Calculated properties

According to transition-state theory on rev-vdW-DF2//r2SCAN+rVV10, the reaction [C4H11O2Si]* + Mo(CO)6 → [C4H11O2Si]Mo(CO)5* + CO at a full inhibitor layer of butyltrihydroxysilane (bound by Si(nBu)(OH)3 + H* → SiC4H11O2* + H2O; 2.8 per nm²) on a-SiO$_{2}$ (4.1 OH/nm²) (1.45 nm² periodic slab, gas held at 10 Pa) (remark: not checked against measurements; an unconfirmed saddle; one patch of a glass that a learned potential made; the slab has a lower form; with estimated vibrations) has an E$_{a}$(from adsorbed state, 250 °C) in the Arrhenius rate law of 1.39 eV, a log10(k/s⁻¹) from the adsorbed state at 250 °C of -1.0, a base-10 logarithm of the reverse rate coefficient in s⁻¹ at 250 °C of 8.6 and a decadic logarithm of the reaction probability per incident molecule at 250 °C of -12.9. According to HSE06, defect complex of an oxygen vacancy and an added nitrogen atom near the a-Al$_{2}$O$_{3}$/a-InGaZnO$_{4}$ heterointerface (d$_{int}$ = 2.5 Å (in a-InGaZnO$_{4}$, from interface #2)) (remark: one site in one model) has a net spin magnetic moment in charge state +2 of 1 μB, a shortest bond distance from the N atom, to a neighbouring O, charge state +2 of 1.329 angstrom, a net atomic charge on the N atom from IAO population analysis, charge state +2 of -0.26 e and a Hirshfeld spin moment of the N atom carrying the most spin, charge state +2 of 0.64 μB. At the RPBE + transition-state theory with r2SCAN vibrations level, YAl$_{3}$ [P6$_{3}$/mmc, no. 194] (0.2 atomic percent excess aluminum) (remark: the same calculation in r2SCAN missed its lab check on diffusion in compounds; a lower path may exist) shows an Arrhenius activation energy of the c-axis mass-transport diffusion coefficient of Al (not the tracer coefficient) at 300 °C of 2.57 eV, a log10 D_Al (cm²/s) at 100 °C, ∥ c, net transport, not tracer of -34.7, a log10 D_Al (cm²/s) at 300 °C, ∥ c, net transport, not tracer of -22.5 and a log10 D_Al (cm²/s) at 400 °C, ∥ c, net transport, not tracer of -19.2. At the PBE0-D3(BJ)//ωB97X-D3(BJ) level, WF$_{4}$Cl$_{2}$ → WF$_{3}$Cl$_{2}$ + F (gas phase) (remark: not checked against measurements) shows a bond dissociation energy at 0 K of 4.31 eV. According to r2SCAN, F on O's site in amorphous In-Ga oxide (In:Ga = 2:1) (at an O site originally bonded to Ga at 1.81 Å, In at 2.14 Å, In at 2.28 Å) (remark: a learned potential made the glass; not checked against measurements; one site in one model; in a larger cell the conduction band may take its electrons) has an E$_{CBM}$ - E(1+/1−) of -1.81 eV. According to r2SCAN, a perfect crystal of bcc Mo (pulled normal to (321) at 0 K with the lateral lattice held and no shear, in its smallest cell, which allows no slip) has a mean lateral stress (at the highest normal stress, tension positive) of 29.6 GPa. At the r2SCAN level, substitutional Pt adjacent to substitutional Ga (PtSi–GaSi) in Si (silicon) (μ$_{tot}$(q = 0) = 1 μB, μ$_{tot}$(q = -1) = 0 μB) (remark: the spin is unsure; such values missed their lab check) shows a reorganization energy in charge state 0, from the optimized geometry of charge state -1 of 0.15 eV, an electron–phonon coupling strength (Huang–Rhys factor) in charge state 0, from the geometry of charge state -1 of 11, an effective phonon energy ħΩ in charge state 0, along the 0/-1 configuration coordinate of 13 meV, a reorganization energy in charge state -1, from the optimized geometry of charge state 0 of 0.14 eV, an electron–phonon coupling strength (Huang–Rhys factor) in charge state -1, from the geometry of charge state 0 of 11 and an effective phonon energy ħΩ in charge state -1, along the 0/-1 configuration coordinate of 13 meV. At the ωB97M-V//ωB97X-D3(BJ) level, the silyl-transfer reaction SnCl$_{4}$ + SiH$_{2}$Cl$_{2}$ → Sn(SiHCl$_{2}$)Cl$_{3}$ + HCl in the gas phase (remark: not checked against measurements) shows a ΔH of reaction at 298 K of 48.1 kJ mol⁻¹, a ΔG of reaction at 100 °C and 1 bar of 48.5 kJ mol⁻¹, a ΔG of reaction at 200 °C and 1 bar of 49.5 kJ mol⁻¹, a ΔG of reaction at 300 °C and 1 bar of 50.5 kJ mol⁻¹ and a ΔG of reaction at 400 °C and 1 bar of 51.5 kJ mol⁻¹. At the r2SCAN level, an In atom (neighbours O at 2.07, 2.08, 2.16 and 2.17 Å; nearest metal Zn at 3.09 Å; 1.92 Å from the defect) at an O vacancy (charge +1; the missing O was bonded to 2 In and 1 Ga; nearest metals Ga at 1.9 Å, In at 1.9 Å, In at 2.5 Å, Zn at 3.2 Å and In at 3.5 Å) in low-density amorphous InGaZnO$_{4}$ (5.53 g/cm³) (remark: a learned potential made the glass; this form is never the stable one in HSE06) shows a s contribution to the local spin moment in the PAW sphere of 0.032 electrons, a p-orbital spin population in the atom's PAW sphere of 0.045 electrons and a spin-up minus spin-down d occupation in the atom's PAW sphere of 0.013 electrons. According to ωB97X-D3(BJ), gaseous TiCp(OMe)2⁻ (singlet, anion of: (cyclopentadienyl)dimethoxotitanium) (remark: a ground state's spin is unsure; more diffuse functions might bind the anion more; the ion is at best metastable) has a shortest centre–ligand Ti–C bond distance of 2.320 angstrom, a longest center-to-ligand Ti–C distance of 2.427 angstrom, a shortest centre–ligand Ti–O bond distance of 1.893 angstrom, a longest center-to-ligand Ti–O distance of 1.904 angstrom, a minimum angle between the Ti–Cp and Ti–O axes of 120 deg and a max ∠(Cp–Ti–O) of 127 deg. At the rev-vdW-DF2 level, atomic C adsorbate/tetragonal MoSi$_{2}$(112) (Si-terminated) (remark: the surface itself rearranges) shows a net charge of the adsorbed species by Bader analysis of -1.96 e, a work function change upon adsorption at one adsorbate per 1.24 nm² of 0.09 eV and a top harmonic vibrational frequency of the adsorbed species of 815 cm^-1. At the ωB97M-V//ωB97X-D3(BJ) level, Br⁻ formation from gaseous SiHF$_{2}$Br by electron-induced ion-pair dissociation, leaving SiHF$_{2}$⁺ (remark: not checked against measurements) shows a thermodynamic energy threshold E$_{thr}$ at 0 K of 9.25 eV.